DFT results

- Fe3Ge (Fm-3m, no. 225), +3% (110) biaxial strain, out-of-plane dimension fixed: r²SCAN+rVV10 calculated energy gap 0.00 eV
- F6MnTl (R-3, no. 148), in the TlCoF6 lattice: AM05 calculated energy gap 0.00 eV